| Formula | Symmetry | Case | Theory | Remark | Result |
|---|---|---|---|---|---|
| loss of F⁺ from gas-phase IrOF4⁺ leaving neutral IrOF3 | - | - | ωB97M-V//ωB97X-D3(BJ) | not checked against measurements | reaction energy for dissociation at 0 K 8.34 eV |
| amorphous In-Ga oxide (In:Ga = 1:2) | - | O atom (bonded to 2 In and 2 Ga; 3.02 Å from the defect) at an O vacancy holding one H (charge +1; as H on metal; the missing O was bonded to 4 Ga; nearest metals Ga at 1.8 Å, Ga at 2.0 Å, Ga at 2.2 Å, Ga at 2.2 Å and Ga at 3.3 Å) | LAK on r²SCAN geometries | such values missed their lab check; a learned potential made the glass | ¹⁷O quadrupolar coupling constant C_Q -1.71 MHz |
| P in place of one Ni atom in the top plane of the ferromagnetic Ni(100) surface | - | - | r²SCAN+rVV10 on rescaled rev-vdW-DF2 geometries | the same calculation in rev-vdW-DF2 missed its lab check on pure metals | energy to replace one nickel atom with phosphorus, referred to gaseous PH3 less 3/2 H2 and to ferromagnetic solid nickel -2.12 eV; segregation energy E_seg with respect to the same type of site at a depth of 5.2 Å (negative if this site is favoured) -1.00 eV |
| polar orthorhombic (Pca21) Hf0.5Zr0.5O2 with Pb on 9.38% of the cation sites and compensating vacancies on 4.69% of the O sites | - | stress-free, one quasi-random Zr15Hf14Pb3O61 cell | HSE06 hybrid DFT | - | mean strain-clamped static permittivity, electronic plus ionic 26.5; εa at fixed strain (static, long axis) 22.6; constant-strain static dielectric constant, b-axis component 25.2; clamped static relative permittivity along the polar axis c 31.6 |
| amorphous SiO2 (OH/Si = 1/6, modeled as Si36O75H6) | - | reaction Si-OH + HF → Si-F + H2O of one molecule with one Si-OH bond, at one 1.62 Å bond picked for a low transition state, with the attacked Si bonded to 4 O, and the leaving O to 1 H and 1 Si at an angle of 122° to the bond | transition-state theory on r²SCAN+rVV10 | not checked against measurements; the glass is a bond-switching model; may be several orders of magnitude too high; the highest of 2 saddles; counted from a lower form of the glass; no tunnelling or back reaction | log₁₀ of the pseudo-first-order rate constant per bond in s⁻¹, in equilibrium with gas at 1 bar and 25 °C -3.1 |
| orthorhombic Rh2Si | Pnma, orthorhombic | (1 0 1)-oriented surface, outer planes as cut: Rh/Rh/Si/Rh at depths of 0.0/0.2/0.5/0.8 Å, axes: 5.5 × 3.9 × 7.4 Å | RPBE//rev-vdW-DF2 | not checked against measurements | electron work function 4.53 eV |
| gaseous C6F5 | - | name: pentafluorophenyl radical | r²SCAN-D4//ωB97X-D3(BJ) | this method's mean absolute error is over its lab check's limit | AEA 2.99 eV |
| *HCHO → *HCO + *H on C54-TiSi2(111) (Si-terminated) | - | - | optB88-vdW//rev-vdW-DF2 | not checked against measurements | reaction energy relative to isolated adsorbed species, without coadsorbate interactions 0.24 eV |
| methylated a-SiO2 slab modeling SiOCH, bearing 2.8 Si-CH3 groups and 1.4 OH groups per nm² | - | (3-aminopropyl)triethoxysilane adsorbed, 1.45 nm² cell | HSE06-D3(BJ)//r²SCAN+rVV10 | not checked against measurements; one patch of a glass that a learned potential made; the slab may have a lower form | adsorption energy for molecular (undissociated) adsorption, negative if favourable -1.56 eV |
| an isolated pair of neutral Cl and Se atoms | - | lowest electronic state found, relative to the separate atoms | scalar-relativistic PBE0 | not checked against measurements | pair potential V(r) at r = 0.2 Å 10750.7 eV; pair potential V(r) at r = 0.25 Å 6594.4 eV; pair potential V(r) at r = 0.3 Å 4272.0 eV; pair potential V(r) at r = 0.35 Å 2918.5 eV; pair potential V(r) at r = 0.4 Å 2089.6 eV; pair potential V(r) at r = 0.45 Å 1543.9 eV |
| unsupported 8-cation-layer (101) slab cleaved from ferroelectric o-ZrO2 (Pca21) | - | polar axis c, at -3% biaxial strain, with 1 × (OH⁻ added on the positive face and H⁺ added on the negative face) per 35 Å² cell | LDA on r²SCAN+rVV10 geometries | not checked against measurements; sensitive to the arrangement of H | ΔE_vac (P+ surface minus P− surface) -0.11 eV |
| Zn0.67Mg0.33O, layered hexagonal, buckling suppressed by constraint, Y dopant on 4.17% and compensating V_cation on 2.08% of cation sites | - | stress-free, one quasi-random Zn29Mg16Y2O48 cell | HSE06 on r²SCAN+rVV10 geometries | not checked against measurements | E_VBM − E_VBM(wurtzite), aligned at the anions 0.03 eV; conduction band minimum relative to that of the wurtzite phase, anion-aligned 0.09 eV |